Within HSE06 hybrid DFT, As<sub>3</sub>Ge<sub>3</sub>Rb [Pnma, orthorhombic] is found to have a volume of 28.3 Å³ per atom.

Within r2SCAN, from the Fermi surface, V3Sb [Pm-3m] is found to have a mean plasma frequency of 2.59 eV.

Within r2SCAN+DMFT at 600 K with no U on the anions and a fixed double counting, paramagnetic, from the conductivity under 0.5 eV, CuNi<sub>3</sub>O<sub>6</sub> [Cmmm, orthorhombic] (double counting: fixed, bands: r2scan, kelvin: 600, wavelength: 5000) is found to have a plasma energy of the conductivity under 0.5 eV by DMFT of 2.11 eV.

Ni7Al [I4/mmm] was studied in DFT (PBEsol), where its volume equals 10.6 Å³ per atom.

the (210) AsTe surface [Fm-3m, cubic] was studied in r2SCAN+rVV10, where its surface energy equals 0.43 J/m².

Within r2SCAN+rVV10, 2H-MoSe2 [P63/mmc] is found to have a lattice thermal conductivity in its best direction at 300 K by the Boltzmann equation in r2SCAN of 49.07 W/(m K).

Within r2SCAN meta-GGA, the (001) Ni<sub>4</sub>P<sub>4</sub>Ti<sub>3</sub> surface [Pm, monoclinic] (NSP calculation) is found to have a surface energy of 1.93 J/m².

Nb<sub>3</sub>O<sub>10</sub>Sr<sub>4</sub> [I4/mmm, tetragonal] (double counting: following, kelvin: 600) was studied in r2SCAN+DMFT at 600 K, paramagnetic, where its paramagnet's gap by DMFT equals 0.0 eV, its mass enhancement by DMFT equals 1.25, its electronic heat capacity coefficient γ by DMFT, per formula unit equals 13.9 mJ/(mol K²), its paramagnet's largest lasting local moment along one axis by DMFT equals 0.24 μB and its largest instantaneous local moment along one axis by DMFT equals 1.48 μB.

Within r2SCAN+rVV10, orthorhombic arsenic anhydride is found to have a lattice thermal conductivity along a at 300 K by the Boltzmann equation in r2SCAN of 9.44 W/(m K), a lattice thermal conductivity along b at 300 K by the Boltzmann equation in r2SCAN of 2.43 W/(m K), a lattice thermal conductivity along c at 300 K by the Boltzmann equation in r2SCAN of 3.32 W/(m K), a free path beyond which half of the heat is carried at 300 K by the Boltzmann equation in r2SCAN of 21.2 nm, a mean lattice thermal conductivity with one isotope of each element at 300 K by the Boltzmann equation in r2SCAN of 5.09 W/(m K) and a share of the heat-carrying phonons' scattering that is by four-phonon collisions at 300 K by the Boltzmann equation in r2SCAN of 15.2 %.

1T-germanium disulphide [P-3m1, trigonal] was studied in r2SCAN meta-GGA, where its electron-phonon coupling λ with 0.1 holes per atom in r2SCAN equals 0.83, its logarithmic mean energy of the phonons that couple with 0.1 holes per atom in r2SCAN equals 9.9 meV, its superconducting temperature by anisotropic theory with 0.1 holes per atom in r2SCAN equals 5.5 K and its superconducting temperature with 0.1 holes per atom in r2SCAN equals 5.3 K.

Bi<sub>4</sub>STe<sub>2</sub> [R-3m, rhombohedral] was studied in DFT-LDA, where its computed band gap equals 0.00 eV.

Within r2SCAN meta-GGA, TiNb4C4 [C2/m] (spin-orbit: if heavy) is found to have a phonon-limited resistivity at 300 K along the best direction in r2SCAN, with any correction for spin-orbit coupling of 17.83 μΩ cm, a ratio of the highest to the lowest resistivity by direction in r2SCAN, with any correction for spin-orbit coupling of 1.79, a phonon-limited resistivity at 77 K by Ziman's formula in r2SCAN, with any correction for spin-orbit coupling of 1.79 μΩ cm, a rise of the phonon-limited resistivity with temperature at 300 K in r2SCAN, with any correction for spin-orbit coupling of 0.450 % per K, a Drude lifetime of the electrons at 300 K in r2SCAN, with any correction for spin-orbit coupling of 16.3 fs and a plasma energy in r2SCAN, with any correction for spin-orbit coupling of 3.71 eV.

Within TASK, C2H5N3S2 [P21/c] is found to have a computed excess of the least direct gap over the band gap in TASK of 0.00 eV.

AgCd<sub>2</sub>GaTe<sub>4</sub> [I-42m, tetragonal] was studied in AMSET without the carriers' screening of phonons (r2SCAN's bands fitted to HSE06's, with spin-orbit coupling), where its Seebeck coefficient with 10¹⁹ electrons per cm³ at 900 K by AMSET equals -175 μV/K, its rate at which polar phonons scatter electrons in the pure crystal at 900 K equals 69.2 per ps and its share of polar phonons in the pure crystal's scattering of electrons at 900 K equals 90 %.

Within r2SCAN meta-GGA, Fe<sub>7</sub>Mn<sub>6</sub> [R-3m, rhombohedral] is found to have a shear modulus of 83 GPa and a Young's modulus of 202 GPa.

Within r2SCAN+U, MgNiP4O12 [C2/c] is found to have a density of 3.16 g/cm³ and an energy above competing phases of -2 meV/atom.

Within a photodiode's simulation (drift-diffusion, with HSE06's gap and AMSET on r2SCAN's bands), Sr(OH)<sub>2</sub> (strontium dihydroxide) [Pnma, orthorhombic] (remark: for evenly absorbed light, since the calculation absorbs none) is found to have a photodiode bandwidth of 0.26 GHz and a saturation current density of 59.6 A/cm².

Within r2SCAN, of the electrons alone, at long wavelengths, half-Heusler CoNbSn is found to have a birefringence of 0.000 and a refractive index of 4.686.

the (105) La<sub>3</sub>P<sub>2</sub>S surface [Immm, orthorhombic] was studied in r2SCAN+rVV10, where its work function equals 2.68 eV.

GdTl<sub>3</sub> [Pm-3m, cubic] was studied in r2SCAN meta-GGA, where its largest atomic moment equals 7.23 μB, its magnetisation equals 0.00 T, its size of the spin polarisation at Fermi level equals 0.00 % and its lead of parallel spins over the best other order equals -9 meV per magnetic atom.

Within r2SCAN meta-GGA, the (001) surface of NaZn2InTe4 [I-42m] is found to have a surface energy of 0.32 J/m².

Within r2SCAN meta-GGA, BRh<sub>6</sub>Ti<sub>2</sub> [Fm-3m, cubic] is found to have a formation energy of -0.73 eV per atom.

Within r2SCAN meta-GGA, Al<sub>2</sub>O<sub>7</sub>Si<sub>2</sub> [C2/c, monoclinic] is found to have a bulk modulus of 146 GPa.

Within r2SCAN meta-GGA, the (011) surface of Mn2CoGe [Imm2] is found to have a surface energy of 1.71 J/m².